Computed values

GaAg20Co17Ge3 (P-3)
functional: r2SCAN
average volume per atom: 14.4 Å³ per atom

CoFeMoNbSi2 (Pmn21)
functional: r2SCAN
largest site-resolved magnetic moment: 1.82 μB
magnetisation μ_0M: 0.00 T
Fermi-level spin polarization magnitude: 0.00 %